Calculated properties

A substrate-free layer, 2.98 nm thick, parallel to the (100) plane of Ta [#229] (18 atomic layers thick, [001] transport direction, T = 300 K) was studied in PBEsol on rescaled r2SCAN geometries (remark: not checked against measurements), where its ballistic conductance per unit width equals 52.8 G₀/nm, its specific ballistic conductance Gb/A equals 1.38 ×10¹⁵ S/m², its conductance per unit cross section relative to bulk in the ballistic limit equals 0.749 and its conductivity ratio σ/σ_bulk assuming equal, constant relaxation times equals 0.646.

Within a collision-limit estimate on r2SCAN-D4//PBE0-D3(BJ) with Lindemann falloff, the gas-phase reaction PtCl2(CO)2 → PtCl2(CO) + CO (remark: not checked against measurements) is found to have a log10(k_max / s⁻¹) at 300 °C in 100 Pa N2, with k_max an upper bound on the rate constant of -0.8.

Within r2SCAN+rVV10, CaZrO3 with the perovskite structure ((111)-oriented film under +2% biaxial strain, space group P21/c) (remark: not checked against measurements) is found to have an effective number of nearest neighbors around Zr of 6, a largest deviation of Zr from its ideal lattice site of 0.00 Å and a largest deviation of O from its ideal lattice site of 0.64 Å.

Within DFT (PBEsol), substitutional Re on the Mo site at the 1/2⟨111⟩ edge dislocation in Mo [#229] (b = 1/2⟨111⟩, line direction ⟨112⟩, slip plane (110), defect spacing of 7.7 Å along the line) (remark: the same calculation in r2SCAN missed its lab check in other metals) is found to have a defect–dislocation binding energy, positive for attraction of 0.28 eV.

Within PBEsol ΔSCF on r2SCAN+rVV10 geometries, a C atom (bonded to H and 2 C, and to Zn of the surface) of intact adsorbed MgCp2 on bare a-InGaZnO4 surface (0.86 nm⁻² coverage) (remark: not checked against measurements; one small patch, and a learned potential made the glass; partly dissociated, with a bond stretched by over 18%; at best metastable, as a reacted form is lower) is found to have a C 1s XPS chemical shift vs. C bonded to H, 2 C and Mg in gaseous Cp2Mg of -0.16 eV.

Within DFT (r2SCAN), Al [#225] (uniaxial tension along [111] superimposed on a constant hydrostatic tensile stress of 2 GPa, other stress components relaxed, stress and strain relative to the hydrostatic state) (remark: past the first instability in r2SCAN) is found to have a deformation enthalpy at 17.5% elongation of 109.2 meV atom⁻¹, a deformation enthalpy at 20% elongation of 133.9 meV atom⁻¹, a deformation enthalpy at 22.5% elongation of 158.8 meV atom⁻¹, a deformation enthalpy at 25% elongation of 183.5 meV atom⁻¹ and a deformation enthalpy at 27.5% elongation of 207.8 meV atom⁻¹.

Within rev-vdW-DF2, Ti(cyclo[CCHCHCHCH])(N(CH3)2)3 adsorbed on Al-terminated Al3Ti(110) is found to have a longest C–C bond in the adsorbed species of 1.48 Å.

Within rev-vdW-DF2, solid CH8BN (SMILES [BH3-][NH2+]C) (crystal of discrete molecules packed in Pnma, primitive cell of 4 f.u.) (remark: this method missed its lab check on differences between like compounds; melting and decomposition are ignored; this functional's sublimation energies depend on the pseudopotentials) is found to have a common logarithm of the equilibrium vapor pressure in Pa at 25 °C of -1.2, a common logarithm of the equilibrium vapor pressure in Pa at 50 °C of 0.0, a common logarithm of the equilibrium vapor pressure in Pa at 100 °C of 1.9, a common logarithm of the equilibrium vapor pressure in Pa at 150 °C of 3.3 and a solid–vapour equilibrium temperature at 1 Torr of 381 K.

0.781 at.% Si-substituted Ge (Fd-3m, impurity density 3.4×10²⁰ cm⁻³) (periodically repeated neutral dopants, lattice constants fixed at the undoped r2SCAN values, no SOC, L-point conduction band edge) was studied in HSE06 on r2SCAN geometries (remark: not checked against measurements), where its change in VBM energy due to doping, with the host atom cores as reference equals -0.005 eV, its Bloch character retained by the valence band edge equals 100 %, its proportion of the VBM wavefunction residing on Si equals 0.5 %, its CBM shift upon doping, with host-core alignment equals 0.001 eV, its retained spectral weight at the conduction band minimum (CBM) equals 100 % and its atom-projected weight of Si at the conduction band edge EC equals 0.7 %.

The etch step (*O)(*Si)(*SiF)SiF + HF(g) → (*O)(*SiF)SiF2 + *SiH (HF breaking the Si-Si back bond; O inserted in one of its back bonds) on Si(100)-(2×1), with one F on each dimer atom (1.18 nm² cell) was studied in r2SCAN+rVV10 (remark: its k-points omit Γ, so the gap may be too wide), where its slab HOMO energy vs. vacuum before the reaction step equals -6.86 eV and its lowest unoccupied level of the slab relative to the vacuum level before reaction equals -5.20 eV.

Within DLPNO-CCSD(T)/CBS//B3LYP-D4 plus ωB97M-V/SMD solvation, the aqueous oxidation of the Ge-H bond of GeF3-H by HO2⁻ (3 further explicit waters, etchant at 1 mol/L, multistep oxidation) (remark: this method missed its lab check; ωB97M-V's barriers for Ge and SiGe are far above those from measured etch rates) is found to have a Gibbs free energy barrier at 25 °C (largest rise from the reactants or any preceding minimum, including off-path minima) of 119.5 kJ mol⁻¹ and a log10 k (Eyring, per bond, k in s⁻¹, 25 °C, 1 M etchant) of -8.1.

An O atom (of a hydroxyl; neighbours Ga at 2.02 Å (which has 5 O), Zn at 2.19 Å (5 O), In at 2.34 Å (4 O); H at 0.973 Å; 0.97 Å from the defect) at interstitial H (charge -1; as a hydroxyl; nearest metals Zn at 2.6 Å, Ga at 2.6 Å, In at 2.8 Å, Ga at 2.9 Å and Zn at 3.3 Å) in amorphous InGaZnO_x (In/Ga/Zn molar ratio 3/2/1) was studied in DFT (r2SCAN) (remark: not checked against measurements; a learned potential made the glass; metals trap two of the electrons, and in HSE06 such forms are almost never as stable as charge +1; includes a lasting rearrangement of the glass; without the cell's charged background, about 0.2 eV higher per unit of positive charge; with the core hole its sign may differ), where its O 1s binding energy shift in the initial-state approximation, relative to the O mean in the pristine film equals 0.41 eV and its initial-state O 1s core-level shift (CLS) from the same atom's binding energy in the pristine structure equals 0.93 eV.

N on O's site in amorphous In-Ga oxide (In:Ga = 1:1) (at an O site originally bonded to Ga at 1.84 Å, Ga at 1.85 Å, In at 2.18 Å, Fermi level at the conduction band minimum, against ½N2 and ½O2) was studied in hybrid DFT (HSE06) (remark: a learned potential made the glass; not checked against measurements, and a related check on crystals missed; a single hole may be bound too weakly; one site in one model), where its energy of formation for charge state 0 equals 4.69 eV.

An Al-for-Zr substitution (AlZr) in monoclinic ZrO2 [#14] (q = -1) was studied in DFT (r2SCAN) (remark: such values missed their lab check), where its O 1s binding energy shift relative to defect-free bulk in the initial-state approximation (single atom 3.7 Å from the defect centre) equals -0.12 eV.

Within scalar-relativistic LDA, the isolated neutral Zr–Mo diatomic system (lowest-lying state found, central collision (b = 0), energy in the centre-of-mass frame) (remark: not checked against measurements) is found to have a minimum approach distance at an energy of 1 eV of 1.606 Å, a minimum approach distance at an energy of 3 eV of 1.565 Å, a minimum approach distance at an energy of 10 eV of 1.470 Å, a minimum approach distance at an energy of 30 eV of 1.324 Å, a minimum approach distance at an energy of 100 eV of 1.112 Å and a minimum approach distance at an energy of 300 eV of 0.900 Å.

the gas-phase dissociative electron attachment e⁻ + AlCl(NHMe) → AlCl + NHMe⁻ was studied in PBE0-D3(BJ)//ωB97X-D3(BJ) (remark: not checked against measurements), where its thermodynamic threshold (T = 0 K) equals 1.92 eV.